r²SCAN run on Ba3Mo2O7 (I4/mmm), -3% biaxial strain in the (110) plane finished: density of states within about 0.4 eV of the Fermi energy = 0.338 states/eV per atom